Simulation summary

1. A15 Cr3Ge, -3% isotropic strain within the (001) plane: HSE06 hybrid DFT electronic density of states near the Fermi level (within about 0.2 eV) 0.524 states/eV per atom, elastic strain energy 40.97 meV/atom, average in-plane stress (tensile positive) -19.96 GPa
2. Ge7Si [Cm]: HISS+SOC V/N 22.1 Å^3/atom